Computed values

According to hybrid DFT (HSE06), NiMoO3 [R-3, no. 148] ((0001) biaxial strain, ε = -1%) has a volume of 10.1 Å³ per atom.

At the r2SCAN+D4 level, Rb4KH5 [R-3m, no. 166] shows a volume of 25.6 Å³ per atom.

According to DFT (r2SCAN), Sr2Mn3As2O2 [I-4m2, no. 119] has a volume of 17.7 Å³ per atom.

At the revTPSS level, CoCuAl4 [R-3m, no. 166] shows a volume of 15.2 Å³ per atom.